Computed values

r²SCAN+U run on MgNiP2O7 (space group P1) finished: shear modulus = 60 GPa, Young's modulus = 155 GPa
r²SCAN+U+rVV10 run on NiAs2O6 (space group P-31m) finished: shear modulus = 100 GPa, Young's modulus = 254 GPa